First-principles data

r2SCAN meta-GGA predicts that MgRh2Ge (No. 123) has a ħω_p (intraband, unscreened) of 3.56 eV, a minimum principal-axis bare plasma energy ħω_p,min of 3.11 eV, a lowest plasmon frequency of 19.32 eV, a fraction of incident sunlight absorbed by an opaque specimen of 46 %, a VLT (10 nm film) of 24 % and a spectral width of the hyperbolic regime of 0.00 eV.
r2SCAN meta-GGA predicts that ScZr2Ru4Ga (R-3m) has a ⟨V_Bader⟩(Sc) of 9.7 Å3, a ⟨V_Bader⟩(Zr) of 12.6 Å3, a ⟨V_Bader⟩(Ru) of 20.0 Å3 and a ⟨V_Bader⟩(Ga) of 13.3 Å3.
r2SCAN meta-GGA predicts that Hf6As2S (No. 12) has an average interband contribution to Im(ε) in the 800–2500 nm range of 34.
r2SCAN shifted to the HSE06 gap gives LaCeS2F2 (P4mm) a computed optical absorption onset relative to E_g of 0.02 eV, a direct absorption edge (α = 10 μm⁻¹) of 4.72 eV, a direct optical absorption coefficient α at λ = 589 nm of 0.00 per μm and an ideal solar cell efficiency for a 0.5 μm thick absorber with direct absorption only of 15.5 %.
r2SCAN meta-GGA predicts that ZrPt9In2 (P4/mmm) has a distance between the nearest platinum and indium atoms of 2.82 Å, a shortest Pt–Pt distance of 2.82 Å and a distance between the nearest zirconium and platinum atoms of 2.82 Å.
r2SCAN meta-GGA gives KLa5V2O13 (No. 12) a main component V_zz of the EFG tensor at K of 3.16 ×10²¹ V/m², a quadrupole asymmetry parameter for potassium of 0.49, a K quadrupolar coupling magnitude of 4.60 MHz and a highest nuclear quadrupole resonance frequency of potassium of 2.39 MHz.
r2SCAN meta-GGA gives Y4GeN3 (No. 194) (remark: metallic, and in good metals electrons carry most of the heat) a K/μ of 1.46, a longitudinal wave velocity of 6.64 km/s, a shear-wave speed c_s of 3.97 km/s, a Debye sound velocity v_D of 4.39 km/s, a Debye temperature T_D of 510 K and a minimum lattice thermal conductivity κ_min of 1.2 W/(m·K).
r2SCAN+rVV10 gives AgMgGaTe3 (No. 8) a CBM effective mass of 0.21 m0.